When an Ir_Zr center in monoclinic ZrO2 (charge 0, spin 1/2, about C1 symmetry, nucleus: Zr with 7 O at 2.05 to 2.26 Å, 3.2 Å from the atom with the most spin) is calculated with DD-PBE0 on HSE06 geometries (remark: hardly checked against measurements for such a metal; the isotropic part is numerically unsure by about 3 MHz; the isotropic part lacks core polarization), the isotropic component of the ⁹¹Zr hyperfine tensor is -16.5 MHz.